Simulation summary

Compound, Space group, Functional, Result
ZnRh3O6, Cmmm, r2SCAN, average Bader volume of Zn 9.9 Å^3; average Bader volume of Rh 12.3 Å^3; average Bader volume of O 10.4 Å^3
Ca6TaO8, Fm-3m, r2SCAN, average Bader volume of Ca 12.0 Å^3; average Bader volume of Ta 9.9 Å^3; average Bader volume of O 16.2 Å^3
AgTa2O6, P4/mmm, r2SCAN, average Bader volume of Ag 16.2 Å^3; average Bader volume of Ta 9.0 Å^3; average Bader volume of O 14.1 Å^3
Y2AgGa8, P4/mmm, r2SCAN, average Bader volume of Y 15.3 Å^3; average Bader volume of Ag 19.3 Å^3; average Bader volume of Ga 20.2 Å^3
Sc6Ge2SiSe3, C2/m, r2SCAN, average Bader volume of Sc 11.5 Å^3; average Bader volume of Ge 30.4 Å^3; average Bader volume of Si 30.3 Å^3; average Bader volume of Se 30.0 Å^3
C4H9NaO7, P-1, r2SCAN+rVV10, average Bader volume of Na 8.2 Å^3; average Bader volume of H 2.8 Å^3; average Bader volume of C 8.1 Å^3; average Bader volume of O 17.6 Å^3
ThMgZn, P-62m, r2SCAN, average Bader volume of Th 29.3 Å^3; average Bader volume of Mg 8.4 Å^3; average Bader volume of Zn 33.5 Å^3
Ca4AgAuN2, Amm2, r2SCAN, average Bader volume of Ca 13.9 Å^3; average Bader volume of Ag 29.9 Å^3; average Bader volume of Au 32.8 Å^3; average Bader volume of N 20.5 Å^3
Rb2LaAcSe4, P2/m, r2SCAN+rVV10, average Bader volume of Rb 29.5 Å^3; average Bader volume of La 22.8 Å^3; average Bader volume of Ac 26.1 Å^3; average Bader volume of Se 42.6 Å^3
Ca5Ga2As6, Pbam, r2SCAN, average Bader volume of Ca 14.1 Å^3; average Bader volume of Ga 17.3 Å^3; average Bader volume of As 34.3 Å^3
Ba2SnGe3, Fmmm, r2SCAN, average Bader volume of Ba 29.4 Å^3; average Bader volume of Sn 35.9 Å^3; average Bader volume of Ge 30.0 Å^3
Mg3Rh2P2, Pbcm, r2SCAN, average Bader volume of Mg 6.1 Å^3; average Bader volume of Rh 24.4 Å^3; average Bader volume of P 23.4 Å^3
K3AgSn3Se8, P4/nbm, r2SCAN+rVV10, average Bader volume of K 20.7 Å^3; average Bader volume of Ag 23.2 Å^3; average Bader volume of Sn 20.0 Å^3; average Bader volume of Se 35.8 Å^3
V7Te12, C2/m, r2SCAN+rVV10, average Bader volume of V 11.9 Å^3; average Bader volume of Te 32.8 Å^3
TlCa2PuBr8, P2/m, r2SCAN+U, average Bader volume of Tl 31.9 Å^3; average Bader volume of Ca 14.4 Å^3; average Bader volume of Pu 21.8 Å^3; average Bader volume of Br 42.2 Å^3
Ta2Ru3Si2, R3m, r2SCAN, average Bader volume of Ta 13.3 Å^3; average Bader volume of Ru 17.3 Å^3; average Bader volume of Si 14.4 Å^3
NbV4W, F-43m, r2SCAN, average Bader volume of Nb 15.5 Å^3; average Bader volume of V 12.5 Å^3; average Bader volume of W 21.9 Å^3
YNi2GeSi, I4mm, r2SCAN, average Bader volume of Y 14.7 Å^3; average Bader volume of Ni 14.0 Å^3; average Bader volume of Ge 18.3 Å^3; average Bader volume of Si 15.6 Å^3
Ra2LaPtO6, Fm-3m, r2SCAN, average Bader volume of Ra 26.4 Å^3; average Bader volume of La 17.1 Å^3; average Bader volume of Pt 11.6 Å^3; average Bader volume of O 13.5 Å^3
PtZn2, Pnma, r2SCAN, average Bader volume of Pt 19.6 Å^3; average Bader volume of Zn 11.5 Å^3
Zn3B7O13Cl, R3c, r2SCAN, average Bader volume of Zn 10.3 Å^3; average Bader volume of B 1.2 Å^3; average Bader volume of O 11.9 Å^3; average Bader volume of Cl 26.9 Å^3
NaPtIn5, P4/mmm, r2SCAN, average Bader volume of Na 8.9 Å^3; average Bader volume of Pt 25.9 Å^3; average Bader volume of In 25.9 Å^3
Li8Sb2Se, Immm, r2SCAN, average Bader volume of Li 4.0 Å^3; average Bader volume of Sb 60.1 Å^3; average Bader volume of Se 48.2 Å^3
Rb2Mg3ScF12, R-3m, r2SCAN, average Bader volume of Rb 30.7 Å^3; average Bader volume of Mg 4.3 Å^3; average Bader volume of Sc 8.0 Å^3; average Bader volume of F 16.2 Å^3
CaGa2Te4, Cccm, r2SCAN+rVV10, average Bader volume of Ca 15.9 Å^3; average Bader volume of Ga 16.4 Å^3; average Bader volume of Te 41.6 Å^3
YPd2In2, P21/m, r2SCAN, average Bader volume of Y 16.1 Å^3; average Bader volume of Pd 22.7 Å^3; average Bader volume of In 22.5 Å^3
Ca2Cu3ZnAs4, P-4m2, r2SCAN, average Bader volume of Ca 14.0 Å^3; average Bader volume of Cu 14.5 Å^3; average Bader volume of Zn 14.5 Å^3; average Bader volume of As 23.8 Å^3
C5H6BrClN4, C2/c, r2SCAN+rVV10, average Bader volume of C 7.3 Å^3; average Bader volume of H 4.6 Å^3; average Bader volume of N 14.9 Å^3; average Bader volume of Br 30.9 Å^3; average Bader volume of Cl 29.3 Å^3
La2Ni2Ga, P4/mbm, r2SCAN, average Bader volume of La 22.1 Å^3; average Bader volume of Ni 18.6 Å^3; average Bader volume of Ga 24.4 Å^3
PdIn, Cmcm, r2SCAN, average Bader volume of Pd 18.9 Å^3; average Bader volume of In 16.9 Å^3
K3Sc3UTe8, R-3m, r2SCAN+rVV10, average Bader volume of K 22.5 Å^3; average Bader volume of Sc 12.0 Å^3; average Bader volume of U 22.7 Å^3; average Bader volume of Te 47.9 Å^3
CsKS, Pnma, r2SCAN+rVV10, average Bader volume of Cs 39.1 Å^3; average Bader volume of K 21.4 Å^3; average Bader volume of S 41.5 Å^3